Calculated properties

We ran r2SCAN with HSE06 band edges on N replacing O in rhombohedral BaSrO$_2$ (R$\bar{3}$m) and found that its transition level above valence band (0/-1) is 2.46 eV and its transition level below conduction band (0/-1) is 1.54 eV.
We ran r2SCAN with HSE06 band edges on Al replacing Ge in cubic Hf$_3$GeO$_8$ (P$\bar{4}$3m) and found that its transition level above valence band (+1/0) is 0.85 eV, its transition level below conduction band (+1/0) is 5.25 eV, its transition level above valence band (0/-1) is 1.00 eV and its transition level below conduction band (0/-1) is 5.10 eV.
We ran DD-RSH-CAM on H at an interstitial site in tetragonal CaB$_2$C$_2$ (I4/mcm) and found that its transition level above valence band (+1/0) is 0.91 eV and its transition level below conduction band (+1/0) is 0.03 eV.
When W on In's site next to Zr on In's site in bixbyite In2O3 (Ia-3) is calculated with PBE0, the transition level above valence band (+4/+3) is 2.48 eV.
When O replacing Cl in hexagonal PrErH$_2$Cl$_4$ (P$\bar{6}$m2) (site 2i at 2/3 1/3 0.14) is calculated with DFT-HSE06 (remark: further charges may be stable; 4f levels left out), the transition level above valence band (+1/-1) is 2.95 eV and the transition level below conduction band (+1/-1) is 2.04 eV.
When Cd on the Cu site in stannite Cu$_2$CdGeSe$_4$ (I$\bar{4}$2m) is calculated with r2SCAN with HSE06 band edges (remark: further charges may be stable), the transition level above valence band (+1/0) is 0.84 eV and the transition level below conduction band (+1/0) is 0.01 eV.
We ran DFT-r2SCAN on N replacing O neighboring H at an interstitial site in theta-Al$_2$O$_3$ and found that its transition level above valence band (+2/0) is -0.16 eV and its transition level above valence band (0/-2) is 4.95 eV.
We ran r2SCAN with HSE06 band edges on the O self-interstitial in triclinic HfTi$_3$O$_8$ (P$\bar{1}$) and found that its transition level above valence band (+2/+1) is 0.63 eV, its transition level below conduction band (+2/+1) is 3.43 eV, its transition level above valence band (+1/0) is 1.24 eV, its transition level below conduction band (+1/0) is 2.82 eV, its transition level above valence band (0/-2) is 2.11 eV and its transition level below conduction band (0/-2) is 1.95 eV.
When Sm replacing Na in orthorhombic Na$_2$CuH$_3$ (Cmce) (site 8f at 0 0.05 0.15) is calculated with DD-RSH-CAM (remark: 4f levels left out), the transition level above valence band (-1/-2) is 4.40 eV and the transition level below conduction band (-1/-2) is 0.40 eV.
We ran DFT-HSE06 on interstitial Te in CaTe2O5 (P21/c) and found that its transition level above valence band (-1/-2) is 3.14 eV and its transition level below conduction band (-1/-2) is 1.57 eV.
When H at an interstitial site in triclinic NbSe$_2$Cl$_2$ (P$\bar{1}$) is calculated with DD-RSH-CAM, the transition level above valence band (+1/0) is 0.83 eV, the transition level below conduction band (+1/0) is 1.56 eV, the transition level above valence band (0/-1) is 1.11 eV and the transition level below conduction band (0/-1) is 1.28 eV.
We ran DFT-HSE06 on C on O's site in La2MoO6 (I41/acd) (site 32g at 0.17 0.08 0.84) and found that its transition level above valence band (+4/+3) is 1.17 eV, its transition level below conduction band (+4/+3) is 2.83 eV, its transition level above valence band (+1/0) is 2.05 eV, its transition level below conduction band (+1/0) is 1.95 eV, its transition level above valence band (0/-1) is 3.23 eV and its transition level below conduction band (0/-1) is 0.77 eV.
When a missing Ti atom in monoclinic La$_2$Ti$_2$SiO$_9$ (C2/m) (site 4g at 0 0.24 0) is calculated with DFT-HSE06, the transition level above valence band (+1/0) is 1.44 eV, the transition level below conduction band (+1/0) is 2.81 eV, the transition level above valence band (0/-1) is 1.53 eV and the transition level below conduction band (0/-1) is 2.72 eV.
When La on Ba's site in Ba4Nb2O9 (P63/m) (site 2b at 0 0 0) is calculated with DFT-HSE06, the transition level above valence band (+1/-3) is 4.36 eV and the transition level below conduction band (+1/-3) is 0.79 eV.
We ran r2SCAN with HSE06 band edges on interstitial O in NaTa3O8 (Ibam) and found that its transition level above valence band (+3/+2) is 0.53 eV, its transition level below conduction band (+3/+2) is 3.70 eV, its transition level above valence band (+2/0) is 0.93 eV, its transition level below conduction band (+2/0) is 3.30 eV, its transition level above valence band (0/-2) is 2.85 eV and its transition level below conduction band (0/-2) is 1.38 eV.
We ran DFT-HSE06 on the Er self-interstitial in cubic Er$_2$MgSe$_4$ (Fd$\bar{3}$m) (remark: further charges may be stable; 4f levels left out) and found that its transition level above valence band (+3/+2) is 1.69 eV, its transition level below conduction band (+3/+2) is 0.50 eV, its transition level above valence band (+2/+1) is 2.11 eV, its transition level below conduction band (+2/+1) is 0.08 eV, its transition level above valence band (+1/0) is 2.15 eV and its transition level below conduction band (+1/0) is 0.03 eV.